## LaPd2Pt3 in P6/mmm
DFT (LDA) results
bulk modulus: 200 GPa

## Tc$_2$N in P6$_3$/mmc, hexagonal
DFT (r2SCAN) results
bulk modulus: 366 GPa

## Ga$_2$Te$_3$ in Cc, monoclinic
r²SCAN+rVV10 results
bulk modulus: 30 GPa

## double perovskite Lu$_2$NiMnO$_6$
r²SCAN+U results
bulk modulus: 201 GPa

## Sc$_3$SnN$_2$ in P6$_3$/mmc, hexagonal
r²SCAN+rVV10 results
bulk modulus: 142 GPa

## RbAg$_2$SbS$_4$ in P3$_2$21, trigonal
r²SCAN+rVV10 results
bulk modulus: 37 GPa

## Cu3Te2 in P4mm
DFT (r2SCAN) results
bulk modulus: 65 GPa

## Pd5AuIn3 in P63/mcm
DFT (r2SCAN) results
bulk modulus: 141 GPa

## VB in Pnma
DFT (r2SCAN) results
bulk modulus: 287 GPa

## Sc2V4O9 in P-3c1
DFT (r2SCAN) results
bulk modulus: 204 GPa

## SmPdIn in P-62m
DFT (r2SCAN) results
bulk modulus: 90 GPa

## InGaSeS in P-3m1
r²SCAN+rVV10 results
bulk modulus: 32 GPa

## AgIn$_3$As$_2$Te$_2$ in C2, monoclinic
r²SCAN+rVV10 results
bulk modulus: 50 GPa

## β-SbBr$_3$
r²SCAN+rVV10 results
bulk modulus: 11 GPa

## IrOsSb$_4$C$_6$O$_6$F$_{26}$ in P1, triclinic
r²SCAN+rVV10 results
bulk modulus: 11 GPa

## Ta$_2$N in P4/nmm, tetragonal
DFT (r2SCAN) results
bulk modulus: 287 GPa
measured: Ta2N (phase not stated): bulk modulus = 360 GPa

## Sc$_2$PTe in R$\bar{3}$m, rhombohedral
DFT (r2SCAN) results
bulk modulus: 84 GPa

## ZrNbNi$_6$ in P4/mmm, tetragonal
DFT (r2SCAN) results
bulk modulus: 201 GPa

## half-Heusler TbNiBi
DFT (r2SCAN) results
bulk modulus: 89 GPa

## SnVO4 in I41md
r²SCAN+U+rVV10 results
bulk modulus: 231 GPa

## Zr$_3$In$_2$Al in P4/mmm, tetragonal
r²SCAN+rVV10 results
bulk modulus: 106 GPa

## NbO$_2$ in P2$_1$/c, monoclinic
DFT (r2SCAN) results
bulk modulus: 229 GPa
measured: NbO2 (tetragonal, I41/a): bulk modulus = 235.8 GPa (298 K, adiabatic, Hill average from single-crystal constants, ultrasonic pulse)

## Ba$_2$CaP$_2$ in P2$_1$/c, monoclinic
r²SCAN+rVV10 results
bulk modulus: 36 GPa

## Zn$_2$PN$_3$ in Cmc2$_1$, orthorhombic
r²SCAN+rVV10 results
bulk modulus: 200 GPa

## CsPd$_2$Te$_3$ in P$\bar{3}$m1, trigonal
DFT (r2SCAN) results
bulk modulus: 19 GPa

## BaAg$_2$MnV$_2$O$_8$ in P$\bar{3}$, trigonal
r²SCAN+U results
bulk modulus: 88 GPa

## Y$_2$PdGe in P2$_1$/m, monoclinic
r²SCAN+rVV10 results
bulk modulus: 89 GPa

## LiEu$_2$Mg in P4/mmm, tetragonal
r²SCAN+rVV10 results
bulk modulus: 19 GPa

## ZnHfO3 in R3c
DFT (r2SCAN) results
bulk modulus: 184 GPa

## epsilon-Mg$_{23}$Al$_{30}$
DFT (r2SCAN) results
bulk modulus: 62 GPa

## ScMg$_2$Au$_3$ in P$\bar{3}$m1, trigonal
DFT (r2SCAN) results
bulk modulus: 100 GPa

## C$_5$H$_8$O$_5$N$_2$ in P$\bar{1}$, triclinic
r²SCAN+rVV10 results
bulk modulus: 23 GPa